DFT results

Compound; Space group; Functional; Result
trigonal SiWCN; P3m1, no. 156; r2SCAN; "basal-plane resistivity scaling figure of merit (ρ_0λ) 8.559 10⁻¹⁶ Ω m²; (ρλ)_c 17.95 10⁻¹⁶ Ω m²"
TiAl3-type TaPt3; -; r2SCAN; "basal-plane resistivity scaling figure of merit (ρ_0λ) 16.61 10⁻¹⁶ Ω m²; (ρλ)_c 12.33 10⁻¹⁶ Ω m²"
tetragonal WAgGa; P4/nmm, no. 129; PBEsol; "basal-plane resistivity scaling figure of merit (ρ_0λ) 25.02 10⁻¹⁶ Ω m²; (ρλ)_c 38.99 10⁻¹⁶ Ω m²; VRH Poisson's ratio 0.337; aggregate compressional wave velocity V_P 4.258 km/s; transverse sound velocity v_t of the polycrystalline aggregate 2.114 km/s; Debye temperature from elastic wave velocities 281.5 K"
Ba2Al3Ag; R-3m; PBEsol; "basal-plane resistivity scaling figure of merit (ρ_0λ) 20.47 10⁻¹⁶ Ω m²; (ρλ)_c 14.74 10⁻¹⁶ Ω m²; VRH Poisson's ratio 0.234; aggregate compressional wave velocity V_P 4.104 km/s; transverse sound velocity v_t of the polycrystalline aggregate 2.417 km/s; Debye temperature from elastic wave velocities 274.2 K"
hexagonal SrPt3Ga2; P6/mmm, no. 191; PBEsol; "basal-plane resistivity scaling figure of merit (ρ_0λ) 36.91 10⁻¹⁶ Ω m²; (ρλ)_c 7.178 10⁻¹⁶ Ω m²; VRH Poisson's ratio 0.293; aggregate compressional wave velocity V_P 4.354 km/s; transverse sound velocity v_t of the polycrystalline aggregate 2.357 km/s; Debye temperature from elastic wave velocities 298.5 K"
hexagonal HfZrGa; P63/mmc, no. 194; PBEsol; "basal-plane resistivity scaling figure of merit (ρ_0λ) 14.78 10⁻¹⁶ Ω m²; (ρλ)_c 6.441 10⁻¹⁶ Ω m²; VRH Poisson's ratio 0.284; aggregate compressional wave velocity V_P 4.530 km/s; transverse sound velocity v_t of the polycrystalline aggregate 2.488 km/s; Debye temperature from elastic wave velocities 309.4 K"
hexagonal SrPdSb; P63/mmc, no. 194; PBEsol; "basal-plane resistivity scaling figure of merit (ρ_0λ) 11.92 10⁻¹⁶ Ω m²; (ρλ)_c 36.33 10⁻¹⁶ Ω m²; VRH Poisson's ratio 0.318; aggregate compressional wave velocity V_P 3.791 km/s; transverse sound velocity v_t of the polycrystalline aggregate 1.960 km/s; Debye temperature from elastic wave velocities 219.0 K"
tetragonal NbAu3; P4/mmm, no. 123; r2SCAN; "basal-plane resistivity scaling figure of merit (ρ_0λ) 7.791 10⁻¹⁶ Ω m²; (ρλ)_c 17.45 10⁻¹⁶ Ω m²"